Sn2CO2, sheet, +6% biaxial strain in its plane
functional: MACE-MPA-0+D3(BJ) (machine-learned potential)
total energy per atom referenced to zero strain: 43.88 meV/atom
average in-plane stress σ$_{2D}$ (+ tensile, − compressive): 4.390 N/m

2H-SiC (space group P6$_{3}$mc, no. 186), +2% biaxial strain in the (0001) plane, other dimensions held
functional: r2SCAN
total energy per atom referenced to zero strain: 14.85 meV/atom
mean biaxial stress (tension positive): 11.64 GPa

rhombohedral In$_{4}$PAs$_{3}$ (space group R3m, no. 160), +4.5% biaxial strain in the (0001) plane
functional: PBEsol
total energy per atom referenced to zero strain: 37.70 meV/atom
mean biaxial stress (tension positive): 4.594 GPa

Ti2PbC (space group P63/mmc), +1.5% biaxial strain in the (0001) plane
functional: PET-OMAD-S (machine-learned potential)
total energy per atom referenced to zero strain: 6.119 meV/atom
mean biaxial stress (tension positive): 4.230 GPa

tetragonal CsAuCl3 perovskite (space group I4/mmm), +2.4% uniaxial strain along [001], other dimensions held
functional: PBEsol
total energy per atom referenced to zero strain: 1.336 meV/atom
σ$_{uniaxial}$ (tensile > 0): 0.714 GPa

Pb2ZrNbO6 (space group P4/mmm), +2.4% uniaxial strain along [100], other dimensions held
functional: PET-OMAD-S (machine-learned potential)
total energy per atom referenced to zero strain: 5.873 meV/atom
σ$_{uniaxial}$ (tensile > 0): 5.584 GPa

B20 FeSi, -0.8% biaxial strain in the (001) plane
functional: r2SCAN
total energy per atom referenced to zero strain: 2.246 meV/atom
mean biaxial stress (tension positive): -4.144 GPa

rhombohedral Ga$_{7}$P$_{5}$As$_{2}$ (space group R3m, no. 160), +3% biaxial strain in the (10-10) plane, other dimensions held
functional: PBE
total energy per atom referenced to zero strain: 19.58 meV/atom
mean biaxial stress (tension positive): 4.659 GPa

tetragonal Zn$_{4}$GeSiO$_{8}$ (space group I$\bar{4}$, no. 82), +1% uniaxial strain along [110]
functional: PBE
total energy per atom referenced to zero strain: 0.445 meV/atom
σ$_{uniaxial}$ (tensile > 0): 1.179 GPa

ilmenite-type LiNbO$_{3}$ (space group R$\bar{3}$, no. 148), -1.5% biaxial strain in the (0001) plane
functional: PET-OMAD-S (machine-learned potential)
total energy per atom referenced to zero strain: 4.734 meV/atom
mean biaxial stress (tension positive): -4.620 GPa

monoclinic Co$_{3}$Ni$_{3}$P$_{2}$As$_{4}$ (space group Cm, no. 8), -0.8% biaxial strain in the (010) plane
functional: MACE-MPA-0 (machine-learned potential)
total energy per atom referenced to zero strain: 0.834 meV/atom
mean biaxial stress (tension positive): -1.294 GPa

orthorhombic BaTiO$_{3}$ (space group Amm2, no. 38), +1% biaxial strain in the (100) plane
functional: PBEsol
total energy per atom referenced to zero strain: 1.114 meV/atom
mean biaxial stress (tension positive): 1.583 GPa